{"formula": "FeCd15Al4", "sg": "R3", "xc": "PBE", "magnetic moment per atom [Bohr magnetons per atom]": 0.07}
{"formula": "CuAlCr2Se6", "sg": "R3", "xc": "HSE06", "magnetic moment per atom [Bohr magnetons per atom]": 0.47}
{"formula": "H2NiO2", "sg": "P-3m1", "xc": "LDA", "magnetic moment per atom [Bohr magnetons per atom]": 0.40}
{"formula": "KYCrO4", "sg": "Pbcm", "xc": "r2SCAN", "magnetic moment per atom [Bohr magnetons per atom]": 0.00}